With r2SCAN, we obtain for In₂Al₅P₃As₄ (R3m) (-4.5% uniaxial strain along [0001], other dimensions held) an ε(0) of 10.
Calculations on anatase-type TaNO (+0.75% biaxial strain in the (001) plane) with r2SCAN yield an ε(0) of 35.
With r2SCAN, we obtain for LuWN₃ (P2₁/m) an ε(0) of 20.
With PBEsol, we obtain for Na₄AuIBrCl (P2/m) (-1.6% uniaxial strain along [001]) an ε(0) of 8.